{"compound": "orthorhombic Hg₂ZnRb₃Cs₃Te₃", "space_group": "Imm2", "method": "HSE06", "remark": "doubtful: it includes the strain energy of another functional's geometry", "energy relative to the composition-weighted average of CsRbHgTe and CsRbZnTe in their F4̄3m forms [meV per atom]": 0.007}